First-principles data

C5H11Cl2O3V (space group P-1, #2) | r2SCAN+rVV10 | effective mass mn* for electrons 6° away from the c axis 32 mₑ
topaz-type Al2GeO4F2 | r²SCAN | me*[001] 0.44 mₑ | conduction-band effective mass along a 0.47 mₑ | me* along b 0.49 mₑ
V2Pb3O8 (space group P21/c, #14) | r²SCAN | effective mass mn* for electrons 12° away from the c axis 1.8 mₑ | me* along b 2.9 mₑ | effective electron mass at 12° to the a* axis 4.8 mₑ
C5H14Cl2N2O3Pt (space group P-1, #2) | r2SCAN+rVV10 | electron effective mass me* at 8° from a 9.4 mₑ | effective mass mn* for electrons 5° away from the c axis 16 mₑ
Fe3Ba2HP6O22 (space group P-1, #2) | r2SCAN+U | conduction-band effective mass along a 15 mₑ
Zr2Na5F13 (space group C2/m, #12) | r²SCAN | me*[001] 2.5 mₑ | me* along b 7.7 mₑ
BaYCuFeO5 (space group P4mm) | r2SCAN+U | effective mass of electrons in the (001) plane 0.65 mₑ
AlPO4 (space group Cmcm, #63) | r²SCAN | conduction-band effective mass along a 0.42 mₑ | me* along b 0.48 mₑ | me*[001] 0.48 mₑ
Rb3KTl2Br6 (space group C2/m) | r2SCAN+rVV10 | electron effective mass me* at 3° from a 0.49 mₑ | me* along b 0.50 mₑ | electron m* at 3° relative to the a–b plane normal 0.94 mₑ
Y2SnCl8 (space group C2/m) | r2SCAN+rVV10 | me* along b 1.1 mₑ | effective mass mn* for electrons 31° away from the c axis 1.6 mₑ | electron mass 12° off the [10−1] direction 2.2 mₑ
olivine-type MnCaSiO4 | r2SCAN+U | me* along b 0.48 mₑ | me*[001] 0.48 mₑ | conduction-band effective mass along a 0.50 mₑ
TaF5 (space group C2/c, #15) | r2SCAN+rVV10 | effective mass mn* for electrons 2° away from the c axis 1.3 mₑ | effective electron mass at 2° to the a* axis 26 mₑ
Zn2AlSbO12H12 (space group P-3, #147) | r2SCAN+rVV10 | effective mass of electrons in the (001) plane 0.43 mₑ | me*[001] 0.70 mₑ
PuInCuS3 (space group Cmcm, #63) | r²SCAN | conduction-band effective mass along a 5.6 mₑ | me*[001] 7.0 mₑ
CuGdCaTeSe2 (space group Cmcm, #63) | r2SCAN+rVV10 | conduction-band effective mass along a 0.31 mₑ | me* along b 1.7 mₑ | me*[001] 3.5 mₑ
C9H17CoN6 (space group P-1, #2) | r2SCAN+rVV10 | electron effective mass me* at 8° from a 6.4 mₑ | electron mass 8° off the [01−1] direction 22 mₑ | electron mass 33° off the [1−10] direction 44 mₑ